First-principles data

## CdBeSe$_{2}$ [I$\bar{4}$2d], conduction-band electrons
HSE06 + SOC results
peak relaxation-time-normalized power factor at room temperature: 1.7 ×10¹⁰ W/(m K² s)
peak relaxation-time-normalized power factor at 600 K: 4.7 ×10¹⁰ W/(m K² s)
peak relaxation-time-normalized power factor at 900 K: 8.3 ×10¹⁰ W/(m K² s)

## Al$_{2}$GeO$_{4}$ [Ama2], conduction-band electrons
HSE06 + SOC results
peak τ-scaled power factor σS²/τ at room temperature under the constraint abs(S) ≥ 100 μV K⁻¹: 12 ×10¹⁰ W/(m K² s)

## Sr$_{2}$InTaO$_{6}$ [Fm$\bar{3}$m], p-type carriers
r2SCAN + SOC results
peak relaxation-time-normalized power factor at room temperature: 35 ×10¹⁰ W/(m K² s)
peak relaxation-time-normalized power factor at 600 K: 73 ×10¹⁰ W/(m K² s)
peak relaxation-time-normalized power factor at 900 K: 89 ×10¹⁰ W/(m K² s)

## CdSnSbP [Cc], p-type carriers
HSE06 + SOC results
peak τ-scaled power factor σS²/τ at room temperature under the constraint abs(S) ≥ 100 μV K⁻¹: 4.9 ×10¹⁰ W/(m K² s)
peak τ-scaled power factor σS²/τ at 600 K under the constraint abs(S) ≥ 100 μV K⁻¹: 21 ×10¹⁰ W/(m K² s)